First-principles data

The (11-20) surface of Pt2NiCuAl5 (P3m1) (8.1 Å film) was studied in GGA-PBEsol, where its density of states within about 0.2 eV of the Fermi level equals 0.525 states/eV per atom.